trigonal BaCd2F6 (P-31m) by HSE06 → calculated minimum direct band gap 6.42 eV, calculated Eg^SOC 6.22 eV
orthorhombic Tl2BaCeCl8 (Pmmm) by HSE06 → calculated minimum direct band gap 1.12 eV, calculated Eg^SOC 0.98 eV, calculated lowest direct bandgap including spin-orbit interaction 1.00 eV
monoclinic BaErFe4O7 (C2) by HSE06 (remark: 4f levels left out) → calculated minimum direct band gap 2.05 eV
monoclinic KTl3In2I6 (C2/m) by HSE06 → calculated minimum direct band gap 2.43 eV, calculated Eg^SOC 2.24 eV, calculated lowest direct bandgap including spin-orbit interaction 2.24 eV
monoclinic Na2C6O6S2Cl4·2H2O (P21/c) by HSE06 → calculated minimum direct band gap 4.05 eV, calculated Eg^SOC 3.88 eV
orthorhombic BaAlH5 (Pna21) by GW (G0W0 from r2SCAN) → calculated minimum direct band gap 4.88 eV, renormalisation factor Z at the valence-band maximum 0.79, QP weight at the CBM 0.82, calculated Eg^SOC 4.72 eV, calculated lowest direct bandgap including spin-orbit interaction 4.88 eV
orthorhombic sodium tantalate (Cmcm) by HSE06 → calculated minimum direct band gap 3.93 eV, calculated Eg^SOC 3.82 eV, calculated lowest direct bandgap including spin-orbit interaction 3.85 eV; vs lab value: NaTaO3 (perovskite, Pnma): band gap = 4.0 eV (approximate); NaTaO3 (phase not stated): band gap = 4.0 eV (powder, NiO-loaded photocatalyst)
monoclinic K2SrUTe4 (P2/m) by HSE06 → calculated minimum direct band gap 1.83 eV
monoclinic MgCoMnO4 (P2/m) by r2SCAN+U → calculated minimum direct band gap 2.14 eV
monoclinic Cu8Fe2O5(PO4)4 (C2) by HSE06 → calculated minimum direct band gap 2.38 eV
triclinic V4O7F5 (P1) by r2SCAN+U → calculated minimum direct band gap 1.41 eV
orthorhombic BaNi2S3 (Cmcm) by HSE06 → calculated minimum direct band gap 1.49 eV
Na3Li3MgCl8 (R-3m) by r²SCAN → calculated minimum direct band gap 6.39 eV
K4(Se2)(SeH)2 (C2/m) by HSE06 → calculated minimum direct band gap 2.54 eV, calculated Eg^SOC 2.31 eV
InAsF6 (R-3) by HSE06 → calculated minimum direct band gap 4.95 eV, calculated Eg^SOC 4.77 eV
trigonal CsAgRhF6 (P312) by r²SCAN → calculated minimum direct band gap 0.26 eV